## Zr2Ta3C5 (I4/mmm), (110) surface, 9.1 Å film
optB86b-vdW results
electron work function: 3.70 eV

## tetragonal V8Ir (I4/mmm, tetragonal), (110) facet, 6.3 Å slab
DFT-HSE06 results
electron work function: 4.84 eV

## LiReO3 (R3c), (11-20) surface, 5.1 Å film
DFT-HSE06 results
electron work function: 4.16 eV

## monoclinic Pd8As2P (C2/m, monoclinic), (100) facet, 6.7 Å slab
optB88-vdW results
electron work function: 4.80 eV

## orthorhombic NbSiC2 (Pmn21, orthorhombic), (100) facet, 7.9 Å slab
DFT-HSE06 results
electron work function: 4.16 eV

## CaMg3 (P63/mmc), (10-11) surface, 11.8 Å film
DFT-HSE06 results
electron work function: 3.46 eV

## trigonal RhPd (P-3m1, trigonal), (10-11) facet, 9.1 Å slab
r2SCAN+SOC results
electron work function: 4.83 eV

## Mg2NiAg (Fm-3m), (110) surface, 4.5 Å film
DFT (LDA) results
electron work function: 3.77 eV

## WSi (P4/nmm), (101) surface, 11.0 Å film
DFT-HSE06 results
electron work function: 4.81 eV

## tetragonal La2ScAg (P4mm, tetragonal), (110) facet, 20.1 Å slab
DFT-r2SCAN results
electron work function: 2.95 eV

## tetragonal Ag5Cu3 (I4mm, tetragonal), (100) facet, 3.9 Å slab
r2SCAN+SOC results
electron work function: 4.46 eV

## tetragonal Sr2TcO4 (I4/mmm, tetragonal), (001) facet, 19.2 Å slab
HLE17 results
remark: doubtful: the run may have ended in a false, metastable or unconverged electronic or spin state
electron work function: 3.25 eV